compound  symmetry  functional  pressure coefficient of the highest-frequency mode [cm-1/GPa]  mode Grüneisen parameter γ(ω<sub>max</sub>)  lowest mode Grüneisen parameter γ<sub>i</sub>, excluding modes below 50 cm-1  incompressibility [GPa]
Sr2RhO4  I41/acd  DFT (r2SCAN)  8.8  1.80  -0.2  137